Computed values

hydroxylated (101) surface of α-cristobalite SiO₂, 4.9 OH nm⁻², all single silanols, reaction O-InMe2* + NH3 → O-InMe(NH2)* + CH4 (co-reactant's ligand exchange; following O-H* + InMe3 → O-InMe2* + CH4; the grafted In is bonded to one O and one OH of the surface), 1.63 nm² cell; HSE06-D3(BJ)//r2SCAN+rVV10 (remark: not checked against measurements); E_ads before reaction (negative = bound): -0.88 eV; reaction energy with both reactants and products at infinite separation: -0.60 eV; energy of the separated products relative to the separated reactants, at the best site found: -0.64 eV; pre-desorption reaction energy, from separated reactants to adsorbed products: -0.77 eV; product desorption energy: 0.17 eV
Ru(CO)₂(g) dissociating to Ru(CO)(g) and CO(g); ωB97M-V//ωB97X-D3(BJ) (remark: not checked against measurements; unsure, as CCSD(T) disagrees); bond dissociation energy at 0 K: 1.53 eV
clean (0001) surface of ruthenium, surface Ru atom (bonded to H and 9 Ru, and to C of the adsorbate; level with the adsorbate-free surface's top heavy atom) beside intact adsorbed MeCHO, coverage 0.99 per nm²; RPBE ΔSCF on r2SCAN+rVV10 geometries (remark: at best metastable, as a reacted form is lower); Fermi-referenced Ru 3d5/2 XPS binding energy calibrated to a single measured peak: 279.80 eV; Ru 3d5/2 core-level shift with respect to the substrate line: -0.19 eV
InGaZnO₄ in a low-density amorphous state at 5.24 g/cm³, Zn atom (bonded to 4 O; 3.24 Å from the defect) at an O vacancy holding one H (charge +1; as H on metal; the missing O was bonded to 1 In, 1 Ga and 1 Zn; nearest metals Ga at 1.5 Å, Zn at 2.4 Å, In at 3.3 Å, Zn at 3.4 Å and Zn at 3.4 Å); HSE06 on r2SCAN geometries (remark: such values missed their lab check; a learned potential made the glass); C_Q(⁶⁷Zn): 28.5 MHz